CaThGa3 [Cmcm]; DFT-r2SCAN; volume-normalised absorption cross-section of a small spherical particle in water over 400–700 nm 16 μm²/μm³; volume-normalised absorption cross-section of a small spherical particle in water over 700–1350 nm 4.8 μm²/μm³
Sr4RhAg2 [C2/m]; DFT-r2SCAN; volume-normalised absorption cross-section of a small spherical particle in water over 400–700 nm 38 μm²/μm³; volume-normalised absorption cross-section of a small spherical particle in water over 700–1350 nm 7.8 μm²/μm³